DFT results

Calculations on the cleavage of the In–N bond by HCl in water for the In(OH)2(H2O)-NHIn(OH)2(H2O) cluster model of InN (3 further explicit waters, etchant at 1 mol/L, its parts already together, a path on which the metal first binds the new group) with LC-ωPBE-D3(BJ)/SMD//B3LYP-D4 (remark: this method missed its lab check; the change with temperature is unreliable; the metal has fewer neighbors than in many solids, so may react far more easily than its film; the metal may hold too few waters; ωB97M-V's barriers on metals are below measured ones; forms with a further bridge, which can be much lower, were left out) yield a log10 of the per-bond transition state theory rate in s⁻¹ at 80 °C with 1 M preformed etchant complex of 3.9.
With PBE0-D3(BJ)/SMD//B3LYP-D4, we obtain for Si-Ge bond breaking by F⁻(aq) in SiGe modeled as a Si(OH)3-GeH3 cluster (3 further explicit waters, etchant at 1 mol/L, associative path) (remark: this method missed its lab check; the change with temperature is unreliable; ωB97M-V's barriers for Ge and SiGe are far above those from measured etch rates) a log10(k_Eyring/s⁻¹) per bond at 80 °C with 1 mol/L etchant of 5.1.
Calculations on the aqueous cleavage of the Mo-O bond of MoO2(OH)-OMoO2OH (a cluster model of MoO3) by F⁻ (3 further explicit waters, etchant at 1 mol/L, a path on which the metal first binds the new group) with ωB97M-V/C-PCM//B3LYP-D4 (remark: this method missed its lab check; the change with temperature is unreliable; the vibrations don't confirm a saddle; the metal has fewer neighbors than in many solids, so may react far more easily than its film; the metal may hold too few waters; ωB97M-V's barriers on metals are below measured ones; forms with a further bridge, which can be much lower, were left out) yield a log10(k_Eyring/s⁻¹) per bond at 80 °C with 1 mol/L etchant of 7.3.
Calculations on the aqueous cleavage of the P-O bond of PO(OH)2-OPO(OH)2 (a cluster model of phosphosilicate glass) by OH⁻ (3 further explicit waters, etchant at 1 mol/L, dissociative path) with ωB97M-V/C-PCM//B3LYP-D4 (remark: this method missed its lab check; the change with temperature is unreliable) yield a log10(k_Eyring/s⁻¹) per bond at 80 °C with 1 mol/L etchant of -2.2.
Calculations on Si–O bond rupture by aqueous OH⁻ attack on borosilicate glass modeled as the SiF3–OB(OH)3⁻ cluster (3 further explicit waters, etchant at 1 mol/L, associative path) with r²SCAN-D4/SMD//B3LYP-D4 (remark: this method missed its lab check; the change with temperature is unreliable; continuum solvation is poor at so high a charge) yield a log10(k_Eyring/s⁻¹) per bond at 80 °C with 1 mol/L etchant of 4.8.
Calculations on Si-N bond breaking by H2O (aqueous, Si3N4 cluster model Si(NH2)2F-NHSiH3) (3 further explicit waters, in pure water, associative path) with PBE0-D3(BJ)/SMD//B3LYP-D4 (remark: this method missed its lab check; the change with temperature is unreliable; ωB97M-V's Si-N barriers are far below those from measured etch rates) yield a log10 of the Eyring rate constant per bond (s⁻¹) in pure water at 80 °C of 3.6 and a log10 of the Eyring rate constant per bond (s⁻¹) in pure water at 160 °C of 3.3.
With ωB97M-V/C-PCM//B3LYP-D4, we obtain for the wet-etch reaction in which H3PO4 in water breaks the Si-Si bond of silicon modeled as a Si(SiH3)(OH)2-SiH3 cluster (3 further explicit waters, etchant at 1 mol/L, direct path with no adduct) (remark: this method missed its lab check; the change with temperature is unreliable) a log10(k_Eyring/s⁻¹) per bond at 80 °C with 1 mol/L etchant of -3.1 and a log10(k_Eyring/s⁻¹) per bond at 160 °C with 1 mol/L etchant of -2.1.
Calculations on aqueous-phase scission of the silicon–oxygen bond in Si(OH)3-OSi(OH)3 (a molecular model for SiO2) by the HF2⁻ ion (2 further explicit waters, etchant at 1 mol/L, associative path) with LC-ωPBE-D3(BJ)/SMD//B3LYP-D4 (remark: this method missed its lab check; the change with temperature is unreliable) yield a log10(k_Eyring/s⁻¹) per bond at 80 °C with 1 mol/L etchant of 5.2.
With r²SCAN-D4/SMD//B3LYP-D4, we obtain for the cleavage of the Si–O bond by HF in water for the SiF3-OSi(OH)F2 cluster model of SiO2 (3 further explicit waters, etchant at 1 mol/L, associative path) (remark: this method missed its lab check; the change with temperature is unreliable) a log10(k_Eyring/s⁻¹) per bond at 80 °C with 1 mol/L etchant of 9.2.
Calculations on the aqueous cleavage of the Si-N bond of Si(NHSiH3)2(OH)-NHSiH3 (a cluster model of silicon nitride) by water (helped by F⁻) (3 further explicit waters, etchant at 1 mol/L, associative path) with LC-ωPBE-D3(BJ)/SMD//B3LYP-D4 (remark: this method missed its lab check; the change with temperature is unreliable; ωB97M-V's Si-N barriers are far below those from measured etch rates) yield a log10(k_Eyring/s⁻¹) per bond at 80 °C with 1 mol/L etchant of -2.1.
Calculations on the aqueous cleavage of the Si-Si bond of SiH2(OH)-SiH2PH2 (a cluster model of phosphorus-doped silicon) by HF (3 further explicit waters, etchant at 1 mol/L, associative path) with DLPNO-CCSD(T)/CBS//B3LYP-D4 plus ωB97M-V/SMD solvation (remark: this method missed its lab check; the change with temperature is unreliable) yield a log10(k_Eyring/s⁻¹) per bond at 80 °C with 1 mol/L etchant of -2.0.
With r²SCAN-D4/SMD//B3LYP-D4, we obtain for the aqueous cleavage of the Ge-H bond of Ge(GeH3)2(SiH3)-H (a cluster model of SiGe) by HF (3 further explicit waters, etchant at 1 mol/L, direct path with no adduct) (remark: this method missed its lab check; the change with temperature is unreliable; ωB97M-V's barriers for Ge and SiGe are far above those from measured etch rates) a log10(k_Eyring/s⁻¹) per bond at 80 °C with 1 mol/L etchant of -8.1.